r2SCAN meta-GGA predicts that rhombohedral Na3Np3ZrS8 (space group R-3m) has a density-of-states mass of conduction electrons of 0.32 m₀, an electron effective density of states (Nc) at 300 K of 4.5e+18 cm^-3, a ΔE to next CB (same spin) of 0.18 eV, an energy offset to the CBM of the other spin channel of 0.38 eV, a m_h* of 1.1 m₀ and a valence-band density-of-states effective mass of 2.6 m₀. r2SCAN+rVV10 predicts that trigonal KAgTcBr6 (space group P-31c) has a density-of-states mass of conduction electrons of 7.1 m₀, an electron effective density of states (Nc) at 300 K of 4.8e+20 cm^-3, a ΔE to next CB (same spin) of 0.00 eV, a m_h* of 28 m₀, a valence-band density-of-states effective mass of 18 m₀ and a N_v at 300 K of 2e+21 cm^-3. r2SCAN meta-GGA predicts that monoclinic TbErAc2O6 (space group P2_1/c) has a density-of-states mass of conduction electrons of 0.36 m₀, an electron effective density of states (Nc) at 300 K of 5.4e+18 cm^-3, a ΔE to next CB of 0.27 eV, a m_h* of 3.3 m₀, a valence-band density-of-states effective mass of 7.0 m₀ and a N_v at 300 K of 4.6e+20 cm^-3. r2SCAN meta-GGA gives monoclinic Ca2AmNbO6 (space group Pc) a density-of-states mass of conduction electrons of 4.2 m₀, an electron effective density of states (Nc) at 300 K of 2.2e+20 cm^-3, a ΔE to next CB (same spin) of 0.00 eV, an energy offset to the CBM of the other spin channel of 1.64 eV, a m_h* of 16 m₀ and a valence-band density-of-states effective mass of 6.8 m₀. r2SCAN meta-GGA predicts that monoclinic RbCr2RhO8 (space group C2/m) has a density-of-states mass of conduction electrons of 3.2 m₀, an electron effective density of states (Nc) at 300 K of 1.5e+20 cm^-3, a ΔE to next CB of 0.42 eV, a m_h* of 2.6 m₀, a valence-band density-of-states effective mass of 10 m₀ and a N_v at 300 K of 7.9e+20 cm^-3. r2SCAN+U predicts that triclinic CaY3Ti4O12 (space group P1) has a density-of-states mass of conduction electrons of 2.6 m₀, an electron effective density of states (Nc) at 300 K of 1.1e+20 cm^-3, a ΔE to next CB (same spin) of 0.10 eV, an energy offset to the CBM of the other spin channel of 0.01 eV, a m_h* of 6.8 m₀ and a valence-band density-of-states effective mass of 7.5 m₀. r2SCAN+rVV10 gives rhombohedral Tl4HoTm3S8 (space group R-3m) a density-of-states mass of conduction electrons of 1.1 m₀, an electron effective density of states (Nc) at 300 K of 2.8e+19 cm^-3, a ΔE to next CB of 0.04 eV, a m_h* of 0.36 m₀, a valence-band density-of-states effective mass of 0.42 m₀ and a N_v at 300 K of 6.8e+18 cm^-3. r2SCAN meta-GGA predicts that tetragonal HfTiON2 (space group I4mm) has a density-of-states mass of conduction electrons of 1.4 m₀, an electron effective density of states (Nc) at 300 K of 3.9e+19 cm^-3, a ΔE to next CB of 2.17 eV, a m_h* of 0.63 m₀, a valence-band density-of-states effective mass of 4.0 m₀ and a N_v at 300 K of 2e+20 cm^-3. r2SCAN+rVV10 gives monoclinic Sr2GeSe2S2 (space group P2_1/m) a density-of-states mass of conduction electrons of 1.4 m₀, an electron effective density of states (Nc) at 300 K of 4.3e+19 cm^-3, a ΔE to next CB of 0.20 eV, a m_h* of 0.69 m₀, a valence-band density-of-states effective mass of 0.84 m₀ and a N_v at 300 K of 1.9e+19 cm^-3. r2SCAN+rVV10 gives orthorhombic BaSn2Te3 (space group Pmc2_1) a density-of-states mass of conduction electrons of 0.32 m₀, an electron effective density of states (Nc) at 300 K of 4.6e+18 cm^-3, a ΔE to next CB of 0.51 eV, a m_h* of 0.84 m₀, a valence-band density-of-states effective mass of 2.2 m₀ and a N_v at 300 K of 8.4e+19 cm^-3. r2SCAN+rVV10 predicts that monoclinic LaSCl (space group P2_1/c) has a density-of-states mass of conduction electrons of 4.8 m₀, an electron effective density of states (Nc) at 300 K of 2.6e+20 cm^-3, a ΔE to next CB of 0.02 eV, a m_h* of 1.3 m₀, a valence-band density-of-states effective mass of 4.5 m₀ and a N_v at 300 K of 2.4e+20 cm^-3. r2SCAN+rVV10 predicts that tetragonal Cd5Ga2Se8 (space group I-4m2) has a density-of-states mass of conduction electrons of 0.13 m₀, an electron effective density of states (Nc) at 300 K of 1.2e+18 cm^-3, a ΔE to next CB of 0.50 eV, a m_h* of 0.92 m₀, a valence-band density-of-states effective mass of 2.2 m₀ and a N_v at 300 K of 7.9e+19 cm^-3. r2SCAN+rVV10 predicts that Cs3Ca2Br4Cl3 (space group Immm) has a density-of-states mass of conduction electrons of 0.42 m₀, an electron effective density of states (Nc) at 300 K of 6.8e+18 cm^-3, a ΔE to next CB of 0.09 eV, a m_h* of 6.2 m₀, a valence-band density-of-states effective mass of 6.6 m₀ and a N_v at 300 K of 4.3e+20 cm^-3. r2SCAN+rVV10 predicts that triclinic C10H8F2O2 (space group P-1) has a density-of-states mass of conduction electrons of 10 m₀, an electron effective density of states (Nc) at 300 K of 8.4e+20 cm^-3, a ΔE to next CB of 0.31 eV, a m_h* of 13 m₀, a valence-band density-of-states effective mass of 11 m₀ and a N_v at 300 K of 9.1e+20 cm^-3. r2SCAN meta-GGA gives 4H-SiC (space group P6_3mc) a density-of-states mass of conduction electrons of 0.77 m₀, an electron effective density of states (Nc) at 300 K of 1.7e+19 cm^-3, a ΔE to next CB of 0.12 eV, a m_h* of 1.3 m₀, a valence-band density-of-states effective mass of 2.3 m₀ and a N_v at 300 K of 8.7e+19 cm^-3. As measured, SiC (P63mc) has a hole mass of 1 m_e (4H, 300 K). r2SCAN+rVV10 predicts that rhombohedral Pb4SnSe5 (space group R-3m) has a density-of-states mass of conduction electrons of 0.34 m₀, an electron effective density of states (Nc) at 300 K of 4.9e+18 cm^-3, a ΔE to next CB of 0.97 eV, a m_h* of 0.13 m₀, a valence-band density-of-states effective mass of 0.26 m₀ and a N_v at 300 K of 3.4e+18 cm^-3. r2SCAN meta-GGA predicts that trigonal Tl3CdNp2O9 (space group P-3m1) has a density-of-states mass of conduction electrons of 12 m₀, an electron effective density of states (Nc) at 300 K of 1.1e+21 cm^-3, a ΔE to next CB (same spin) of 0.74 eV, an energy offset to the CBM of the other spin channel of 0.04 eV, a m_h* of 1.7 m₀ and a valence-band density-of-states effective mass of 2.9 m₀. r2SCAN meta-GGA predicts that rhombohedral EuMg(CO3)2 (space group R-3) has a density-of-states mass of conduction electrons of 0.70 m₀, an electron effective density of states (Nc) at 300 K of 1.5e+19 cm^-3, a ΔE to next CB (same spin) of 0.22 eV, an energy offset to the CBM of the other spin channel of 0.14 eV and a spacing between the uppermost valence band and the next one of like spin of 0.00 eV. r2SCAN+rVV10 gives rhombohedral KBa3US6 (space group R-3c) a density-of-states mass of conduction electrons of 9.0 m₀, an electron effective density of states (Nc) at 300 K of 6.8e+20 cm^-3, a ΔE to next CB (same spin) of 0.00 eV, a valence-band density-of-states effective mass of 25 m₀, a N_v at 300 K of 3.1e+21 cm^-3 and a spacing between the uppermost valence band and the next one of like spin of 0.48 eV. r2SCAN+rVV10 gives Cs4Bi2CdCl12 (space group R-3m) a density-of-states mass of conduction electrons of 1.3 m₀, an electron effective density of states (Nc) at 300 K of 3.7e+19 cm^-3, a ΔE to next CB of 0.64 eV, a m_h* of 1.4 m₀, a valence-band density-of-states effective mass of 4.1 m₀ and a N_v at 300 K of 2.1e+20 cm^-3. r2SCAN+U predicts that Ba2MnTaO6 (space group Pnma) has a density-of-states mass of conduction electrons of 3.7 m₀, an electron effective density of states (Nc) at 300 K of 1.8e+20 cm^-3, a ΔE to next CB (same spin) of 0.00 eV, a m_h* of 1.3 m₀, a valence-band density-of-states effective mass of 1.4 m₀ and a N_v at 300 K of 4e+19 cm^-3. r2SCAN meta-GGA predicts that tetragonal Sr2ZrO2S2 (space group I4/mmm) has a density-of-states mass of conduction electrons of 2.0 m₀, an electron effective density of states (Nc) at 300 K of 7.1e+19 cm^-3, a ΔE to next CB of 0.00 eV, a m_h* of 0.88 m₀, a valence-band density-of-states effective mass of 1.7 m₀ and a N_v at 300 K of 5.4e+19 cm^-3. r2SCAN+U predicts that cubic ZnCoAl4O8 (space group F-43m) has a density-of-states mass of conduction electrons of 1.4 m₀, an electron effective density of states (Nc) at 300 K of 4.1e+19 cm^-3, a ΔE to next CB (same spin) of 0.09 eV, a m_h* of 7.3 m₀, a valence-band density-of-states effective mass of 6.7 m₀ and a N_v at 300 K of 4.3e+20 cm^-3. r2SCAN meta-GGA gives tetragonal Al2Np2O5 (space group P4/mmm) a density-of-states mass of conduction electrons of 7.1 m₀, an electron effective density of states (Nc) at 300 K of 4.8e+20 cm^-3, a ΔE to next CB (same spin) of 0.01 eV, a m_h* of 1.2 m₀, a valence-band density-of-states effective mass of 2.0 m₀ and a N_v at 300 K of 7.3e+19 cm^-3. r2SCAN meta-GGA gives trigonal BaNdNpO6 (space group P-31c) a density-of-states mass of conduction electrons of 40 m₀, an electron effective density of states (Nc) at 300 K of 6.4e+21 cm^-3, a ΔE to next CB of 0.00 eV, a m_h* of 4.7 m₀, a valence-band density-of-states effective mass of 8.7 m₀ and a N_v at 300 K of 6.4e+20 cm^-3. r2SCAN+rVV10 predicts that Cd5Se4S (space group P3m1) has a density-of-states mass of conduction electrons of 0.11 m₀, an electron effective density of states (Nc) at 300 K of 9.4e+17 cm^-3, a ΔE to next CB of 0.40 eV, a m_h* of 1.2 m₀, a valence-band density-of-states effective mass of 1.5 m₀ and a N_v at 300 K of 4.8e+19 cm^-3. r2SCAN+U gives cubic ScVF6 (space group Fm-3m) a density-of-states mass of conduction electrons of 7.9 m₀, an electron effective density of states (Nc) at 300 K of 5.6e+20 cm^-3, a ΔE to next CB (same spin) of 1.18 eV, a m_h* of 17 m₀, a valence-band density-of-states effective mass of 21 m₀ and a N_v at 300 K of 2.5e+21 cm^-3. r2SCAN meta-GGA predicts that monoclinic LiSr2RuN4 (space group P2_1/m) has a density-of-states mass of conduction electrons of 9.5 m₀, an electron effective density of states (Nc) at 300 K of 7.3e+20 cm^-3, a ΔE to next CB (same spin) of 0.00 eV, a m_h* of 4.1 m₀, a valence-band density-of-states effective mass of 10 m₀ and a N_v at 300 K of 8.5e+20 cm^-3. r2SCAN meta-GGA predicts that monoclinic Ag2Al2GeS6 (space group C2/m) has a density-of-states mass of conduction electrons of 1.3 m₀, an electron effective density of states (Nc) at 300 K of 3.8e+19 cm^-3, a ΔE to next CB of 1.71 eV, a m_h* of 0.87 m₀, a valence-band density-of-states effective mass of 2.8 m₀ and a N_v at 300 K of 1.2e+20 cm^-3. r2SCAN+U gives Ti7O13 (space group P-1) a density-of-states mass of conduction electrons of 2.2 m₀, an electron effective density of states (Nc) at 300 K of 7.9e+19 cm^-3, a ΔE to next CB (same spin) of 0.03 eV, an energy offset to the CBM of the other spin channel of 0.06 eV, a m_h* of 3.8 m₀ and a valence-band density-of-states effective mass of 4.9 m₀. r2SCAN+rVV10 gives C6H4O2NI (space group P21) a density-of-states mass of conduction electrons of 6.6 m₀, an electron effective density of states (Nc) at 300 K of 4.2e+20 cm^-3, a ΔE to next CB of 0.00 eV, a m_h* of 4.3 m₀, a valence-band density-of-states effective mass of 8.6 m₀ and a N_v at 300 K of 6.3e+20 cm^-3. r2SCAN+rVV10 gives C7H7Cl2N (space group P21/c) a density-of-states mass of conduction electrons of 8.6 m₀, an electron effective density of states (Nc) at 300 K of 6.3e+20 cm^-3, a ΔE to next CB of 0.00 eV, a m_h* of 5.0 m₀, a valence-band density-of-states effective mass of 6.6 m₀ and a N_v at 300 K of 4.3e+20 cm^-3.